Calculated properties

Task: estimate the r2SCAN result for Hf2TiAl (space group I4/mmm) (remark: the magnetic order is undecided).
Answer: largest site-resolved magnetic moment 0.42 Bohr magnetons, net magnetization 0.00 T, abs((N_↑ − N_↓)/(N_↑ + N_↓)) at EF 0.00 % and magnetic energy difference ΔE = E_other − EFM (lowest-energy other order) -2 meV per magnetic atom

In the lab, InLiS2 (Pna21) shows a band gap of 3.57 eV (298 K).
Q: What does G0W0 with spin-orbit coupling give for rhombohedral InLiS2 (space group R-3m, #166)?
A: The theoretical bandgap is 3.04 eV.

Q: What does r2SCAN give for monoclinic YCa3LiO5 (space group C2, #5)?
A: The volume per atom is 13.2 Å^3/atom.

Task: estimate the r2SCAN result for v_O^0 in tetragonal ZrMgLi2O4 (space group I-4m2, #119).
Answer: vacancy-induced change in total magnetic moment 0.00 Bohr magnetons